## LaCa₃B₂₄ (Cmmm, No. 65)
DFT (r2SCAN) results
N_3d(E_F) of Ca in states/(eV·Ca atom): 0.11
N_5d(E_F) of La in states/(eV·La atom): 0.29
N_4f(E_F) of La in states/(eV·La atom): 0.064
N_2p(E_F) of B in states/(eV·B atom): 0.032

## Sn₄Co₄ScGe₂ (I4̄2m, No. 121)
DFT (r2SCAN) results
N_3d(E_F) of Sc in states/(eV·Sc atom): 0.56
N_3d(E_F) of Co in states/(eV·Co atom): 0.68
N_5s(E_F) of Sn in states/(eV·Sn atom): 0.026
N_5p(E_F) of Sn in states/(eV·Sn atom): 0.19
N_4s(E_F) of Ge in states/(eV·Ge atom): 0.030
N_4p(E_F) of Ge in states/(eV·Ge atom): 0.21

## Zn₄WTi₅ (P4/mmm, No. 123)
DFT (r2SCAN) results
N_3d(E_F) of Ti in states/(eV·Ti atom): 0.74
N_5d(E_F) of W in states/(eV·W atom): 0.54
N_3d(E_F) of Zn in states/(eV·Zn atom): 0.010

## Ga₄CuIr₂Sr (R3̄m, No. 166)
DFT (r2SCAN) results
N_4d(E_F) of Sr in states/(eV·Sr atom): 0.46
N_5d(E_F) of Ir in states/(eV·Ir atom): 0.79
N_3d(E_F) of Cu in states/(eV·Cu atom): 0.13
N_4s(E_F) of Ga in states/(eV·Ga atom): 0.052
N_4p(E_F) of Ga in states/(eV·Ga atom): 0.35

## AlZnTiHf (P4mm, No. 99)
DFT (r2SCAN) results
N_5d(E_F) of Hf in states/(eV·Hf atom): 0.93
N_3d(E_F) of Ti in states/(eV·Ti atom): 0.88
N_3d(E_F) of Zn in states/(eV·Zn atom): 0.016
N_3p(E_F) of Al in states/(eV·Al atom): 0.15

## Au₂Pd₅V (I4/mmm, No. 139)
DFT (r2SCAN) results
N_3d(E_F) of V in states/(eV·V atom): 1.43
N_4d(E_F) of Pd in states/(eV·Pd atom): 0.38
N_5d(E_F) of Au in states/(eV·Au atom): 0.12

## Ga₃Ge (Pm3̄m, No. 221)
DFT (r2SCAN) results
N_4s(E_F) of Ga in states/(eV·Ga atom): 0.12
N_4p(E_F) of Ga in states/(eV·Ga atom): 0.21
N_4s(E_F) of Ge in states/(eV·Ge atom): 0.068
N_4p(E_F) of Ge in states/(eV·Ge atom): 0.37

## ZrTiPt6 (P4/mmm)
DFT (r2SCAN) results
N_4d(E_F) of Zr in states/(eV·Zr atom): 0.14
N_3d(E_F) of Ti in states/(eV·Ti atom): 0.72
N_5d(E_F) of Pt in states/(eV·Pt atom): 0.046

## NiZr₃Y₃Te₂ (P6̄2m, No. 189)
DFT (r2SCAN) results
N_4d(E_F) of Y in states/(eV·Y atom): 0.74
N_4d(E_F) of Zr in states/(eV·Zr atom): 0.87
N_3d(E_F) of Ni in states/(eV·Ni atom): 0.50
N_5s(E_F) of Te in states/(eV·Te atom): 0.003
N_5p(E_F) of Te in states/(eV·Te atom): 0.031

## Pd3Au7 (C2/m)
DFT (r2SCAN) results
N_4d(E_F) of Pd in states/(eV·Pd atom): 0.27
N_5d(E_F) of Au in states/(eV·Au atom): 0.10

## TiCuGa (P-6m2)
DFT (r2SCAN) results
N_3d(E_F) of Ti in states/(eV·Ti atom): 1.36
N_3d(E_F) of Cu in states/(eV·Cu atom): 0.15
N_4s(E_F) of Ga in states/(eV·Ga atom): 0.011
N_4p(E_F) of Ga in states/(eV·Ga atom): 0.17

## YbNaCs₂I₆ (Fm3̄m, No. 225)
r2SCAN+rVV10 results
N_5d(E_F) of Yb in states/(eV·Yb atom): 0.006
N_4f(E_F) of Yb in states/(eV·Yb atom): 2.17
N_5p(E_F) of I in states/(eV·I atom): 0.68

## Y3CoIn3Sn2 (P-62m)
DFT (r2SCAN) results
N_4d(E_F) of Y in states/(eV·Y atom): 0.46
N_3d(E_F) of Co in states/(eV·Co atom): 0.30
N_5s(E_F) of In in states/(eV·In atom): 0.021
N_5p(E_F) of In in states/(eV·In atom): 0.11
N_5s(E_F) of Sn in states/(eV·Sn atom): 0.007
N_5p(E_F) of Sn in states/(eV·Sn atom): 0.098

## Ru₂MnCr (Amm2, No. 38)
DFT (r2SCAN) results
N_3d(E_F) of Cr in states/(eV·Cr atom): 0.47
N_3d(E_F) of Mn in states/(eV·Mn atom): 0.38
N_4d(E_F) of Ru in states/(eV·Ru atom): 0.74

## NiPd3P2 (Ibam)
DFT (r2SCAN) results
N_3d(E_F) of Ni in states/(eV·Ni atom): 0.64
N_4d(E_F) of Pd in states/(eV·Pd atom): 0.33
N_3p(E_F) of P in states/(eV·P atom): 0.51

## CuCoSrGe₂ (I4̄m2, No. 119)
DFT (r2SCAN) results
N_4d(E_F) of Sr in states/(eV·Sr atom): 0.31
N_3d(E_F) of Co in states/(eV·Co atom): 1.07
N_3d(E_F) of Cu in states/(eV·Cu atom): 0.12
N_4s(E_F) of Ge in states/(eV·Ge atom): 0.032
N_4p(E_F) of Ge in states/(eV·Ge atom): 0.31

## AlAgPdZr (F4̄3m, No. 216)
DFT (r2SCAN) results
N_4d(E_F) of Zr in states/(eV·Zr atom): 0.77
N_4d(E_F) of Pd in states/(eV·Pd atom): 0.18
N_4d(E_F) of Ag in states/(eV·Ag atom): 0.086
N_3p(E_F) of Al in states/(eV·Al atom): 0.29

## Sc₂La₃Se₇ (C2/m, No. 12)
r2SCAN+rVV10 results
N_5d(E_F) of La in states/(eV·La atom): 0.23
N_4f(E_F) of La in states/(eV·La atom): 0.045
N_3d(E_F) of Sc in states/(eV·Sc atom): 0.36
N_4p(E_F) of Se in states/(eV·Se atom): 0.018

## DyS₂ (P4/nmm, No. 129)
DFT (r2SCAN) results
N_5d(E_F) of Dy in states/(eV·Dy atom): 0.025
N_3p(E_F) of S in states/(eV·S atom): 0.17

## MnNbTi (I4mm, No. 107)
DFT (r2SCAN) results
N_3d(E_F) of Ti in states/(eV·Ti atom): 0.89
N_4d(E_F) of Nb in states/(eV·Nb atom): 0.69
N_3d(E_F) of Mn in states/(eV·Mn atom): 0.70

## GaCa₃O (Pm3̄m, No. 221)
DFT (r2SCAN) results
N_3d(E_F) of Ca in states/(eV·Ca atom): 0.24
N_4s(E_F) of Ga in states/(eV·Ga atom): 0.007
N_4p(E_F) of Ga in states/(eV·Ga atom): 0.74
N_2p(E_F) of O in states/(eV·O atom): 0.006

## Ni₄EuB (P6/mmm, No. 191)
DFT (r2SCAN) results
N_5d(E_F) of Eu in states/(eV·Eu atom): 0.18
N_4f(E_F) of Eu in states/(eV·Eu atom): 2.88
N_3d(E_F) of Ni in states/(eV·Ni atom): 0.57
N_2p(E_F) of B in states/(eV·B atom): 0.18

## GaMoB (Cmcm, No. 63)
DFT (r2SCAN) results
N_4d(E_F) of Mo in states/(eV·Mo atom): 0.54
N_4s(E_F) of Ga in states/(eV·Ga atom): 0.019
N_4p(E_F) of Ga in states/(eV·Ga atom): 0.073
N_2p(E_F) of B in states/(eV·B atom): 0.046

## CuSbTe (C2/m, No. 12)
r2SCAN+rVV10 results
N_3d(E_F) of Cu in states/(eV·Cu atom): 0.052
N_5s(E_F) of Sb in states/(eV·Sb atom): 0.011
N_5p(E_F) of Sb in states/(eV·Sb atom): 0.078
N_5s(E_F) of Te in states/(eV·Te atom): 0.002
N_5p(E_F) of Te in states/(eV·Te atom): 0.12

## Tl₃Ac₂Ba (P4/mmm, No. 123)
DFT (r2SCAN) results
N_5d(E_F) of Ba in states/(eV·Ba atom): 0.56
N_6d(E_F) of Ac in states/(eV·Ac atom): 0.86
N_5f(E_F) of Ac in states/(eV·Ac atom): 0.096
N_6s(E_F) of Tl in states/(eV·Tl atom): 0.045
N_6p(E_F) of Tl in states/(eV·Tl atom): 0.54

## Pd₃KRb₄F₁₂ (Im3̄m, No. 229)
DFT (r2SCAN) results
N_4d(E_F) of Pd in states/(eV·Pd atom): 1.35
N_2p(E_F) of F in states/(eV·F atom): 0.18

## InIr₂Sc₆ (Immm, No. 71)
DFT (r2SCAN) results
N_3d(E_F) of Sc in states/(eV·Sc atom): 1.10
N_5d(E_F) of Ir in states/(eV·Ir atom): 0.22
N_5s(E_F) of In in states/(eV·In atom): 0.023
N_5p(E_F) of In in states/(eV·In atom): 0.29

## IrCo (Cm, No. 8)
DFT (r2SCAN) results
N_3d(E_F) of Co in states/(eV·Co atom): 0.89
N_5d(E_F) of Ir in states/(eV·Ir atom): 0.75

## AlRhTm (Pnma, No. 62)
DFT (r2SCAN) results
N_5d(E_F) of Tm in states/(eV·Tm atom): 0.55
N_4d(E_F) of Rh in states/(eV·Rh atom): 0.33
N_3p(E_F) of Al in states/(eV·Al atom): 0.43

## MnCuI₄ (I4̄, No. 82)
r2SCAN+U+rVV10 results
N_3d(E_F) of Cu in states/(eV·Cu atom): 1.07
N_3d(E_F) of Mn in states/(eV·Mn atom): 0.088
N_5p(E_F) of I in states/(eV·I atom): 0.64

## Ir₃Sr₂Sb₄ (Fmmm, No. 69)
DFT (r2SCAN) results
N_4d(E_F) of Sr in states/(eV·Sr atom): 0.33
N_5d(E_F) of Ir in states/(eV·Ir atom): 0.80
N_5s(E_F) of Sb in states/(eV·Sb atom): 0.028
N_5p(E_F) of Sb in states/(eV·Sb atom): 0.39

## Cu₅Pt₄Ni₂ (P2/m, No. 10)
DFT (r2SCAN) results
N_3d(E_F) of Ni in states/(eV·Ni atom): 1.07
N_5d(E_F) of Pt in states/(eV·Pt atom): 0.60
N_3d(E_F) of Cu in states/(eV·Cu atom): 0.20